First-principles data

Hg$_2$Ni$_3$S$_2$ (R$\bar{3}$m)
functional: r2SCAN, from the Fermi surface
average plasma frequency: 3.57 eV

monoclinic hafnium dioxide
functional: r2SCANh
total magnetic moment per atom: 0.00 μB/atom

Mg2ZnTe3 (Cc)
functional: G0W0 from r2SCAN (with r2SCAN's spin-orbit coupling added)
calculated minimum direct band gap (G0W0+SOC): 3.21 eV
calculated G0W0+SOC direct–fundamental gap difference: 0.00 eV

Sc$_4$GeTe$_3$ (Cmmm), (201) face
functional: r2SCAN+rVV10
electron work function: 3.56 eV